First-principles data

formula	symmetry	method	elastic shear modulus [GPa]	modulus of elasticity in tension [GPa]
La2NI2	R-3m	r2SCAN+rVV10	18	46
Fe4Ni	Fmmm	r2SCAN meta-GGA	55	149
Mg6AgIn3	P21/m	r2SCAN meta-GGA	19	49
D0a TiCu3	-	r2SCAN meta-GGA	58	155
TlRe3Se4Cl2	P-1	r2SCAN+rVV10	16	42
BaPt2Pb2	P21/m	r2SCAN meta-GGA	21	57
Sr3IrZn3	Cmcm	r2SCAN+rVV10	18	48
platinum cobaltate delafossite	-	r2SCAN+rVV10	119	311